According to ωB97M-V//PBE0-D3(BJ), the gas-phase reaction PtMe2(PMe3)2 → PtMe(PMe3)2 + Me (remark: not checked against measurements) has a bond dissociation enthalpy at 298 K of 285.5 kJ mol⁻¹, a ΔG_rxn at 298 K and 1 bar of 228 kJ mol⁻¹, a ΔG_rxn at 500 K and 1 bar of 190 kJ mol⁻¹ and a ΔG_rxn at 700 K and 1 bar of 152 kJ mol⁻¹.
According to ωB97M-V/SMD//B3LYP-D4 with no outer waters, [In(CHN₄)(H₂O)₅]²⁺(aq) (octahedral, singlet, ligand bound by 1 ring N; ligand, in any protonation state: tetrazolate) has a WBI between In and the donor N atom in the ligand ring of 0.45, a WBI_min(In–OH2) of 0.30 and a highest Wiberg bond index (WBI) between In and a coordinated water molecule of 0.32.
According to r²SCAN-D4/SMD//B3LYP-D4 with no outer waters, the aqueous equilibrium [Si(OH)4] + C6H6O ⇌ [Si(C6H5O)(OH)3] + H2O (ligand, in any protonation state: phenolate) (remark: not checked against measurements, and ωB97M-V/SMD's mean absolute error on binding constants is 8.1 log units) has a decimal logarithm of the equilibrium constant K at 25 °C of -4.0.
According to RPBE//rev-vdW-DF2, H loss from cyclo[C(CH₃)CH₂CH₂CH₂CH₂]* to the surface, giving cyclo[C(CH₃)CH₂CH₂CH₂CH]* + H*, on Ru(0001) has a forward barrier Ea,fwd, referenced to the adsorbed reactant of 0.26 eV.
At the scalar-relativistic LDA level, the Ru–In pair (neutral atoms, isolated) (lowest state found, E(AB) − E(A) − E(B)) (remark: not checked against measurements) shows an interaction potential at an internuclear distance of 2.4 Å of -3.019 eV.
According to HSE06 on r²SCAN geometries, SiC (P63mc) (4H polytype, in hydrostatic tension) (remark: on a coarse k-mesh that may miss the band edges) has a band gap at the r2SCAN maximum stress of 2.13 eV.
At the r²SCAN+rVV10 level, Zr-for-Hf substitution at the (010)-plane 180° ferroelectric domain wall in o-phase (Pca2_1) Hf₀.₅Zr₀.₅O₂ (wall preserving the tetragonal pattern and polar-layer registry, alternating cation layers stacked along c, defect of charge 0 at (0, 0, 0) in the nonpolar parent cell, one per 53 Å² of wall) (remark: not checked against measurements) shows a defect–domain-wall binding energy (positive = attractive) of 0.024 eV and a defect energy offset between the two domains, magnitude of 0.000 eV.
According to PBEsol ΔSCF on HSE06 geometries, an O atom (bonded to 2 Si at 1.62 to 1.64 Å with an angle of 130°; 2.6 Å from the defect's centre; 0.2 Å into the Si from the interface) at interstitial H (charge 0; spin moment 1 μB; 1.9 Å into the Si from the interface) in a stack of SiO2 on Si(001) (model 2) (remark: atoms' shifts narrowly missed their lab check; one small model of the interface; includes this model's interface dipole) has an O 1s initial-state shift with respect to the average binding energy in the interior of the amorphous SiO₂ without the defect of -0.13 eV and an O 1s CLS, screening part (ref. mean line inside defect-free a-SiO₂) of -1.26 eV.